Calculated properties

According to r2SCAN+rVV10, hexagonal barium actinium gold silicide (Ba₂AcAu₃Si₃) (#194) has a crystallographic density D_x of 8.29 g/cm3, a decomposition energy (negative if stable) of 24 meV atom⁻¹, a cohesive energy E_c of 4.54 eV per atom and a total density of states (TDOS) at E_F of 0.48 per eV per atom. According to GGA-PBEsol, tetragonal Ca-Mg-Cd-Zn compound Ca₃MgCd₄Zn₂ (#127) has a crystallographic density D_x of 5.30 g/cm3 and a total density of states (TDOS) at E_F of 0.52 per eV per atom. According to HSE06, on the structure from r2SCAN, of the electrons alone, at long wavelengths, monoclinic Mg(SCN)₂ (#6) has an optical birefringence from the HSE06 hybrid functional of 0.542 and a n (HSE06) of 1.815. According to r²SCAN, hexagonal lanthanum rhenium hydride (LaReH₁₀) (#187) has a cell volume per atom of 7.6 Å^3/atom.